DFT results

TlBa₂O₃Br (P6̄m2, #187) / DFT (r2SCAN) / density: 6.04 g/cm³ / formation energy with respect to competing phases: -23 meV atom⁻¹ / atomisation energy per atom: 4.42 eV atom⁻¹
Ca2MnCrO6 (P21/c) / r²SCAN+U / density: 4.53 g/cm³